First-principles data

Within r2SCAN+rVV10, P213 PdGa(100) on P63/m Nb3Se4(10-10) is found to have a work of separation (WoS) of 1.38 J m⁻², a shortest distance across the interface of 2.63 Å and a contact potential difference of 0.855 eV.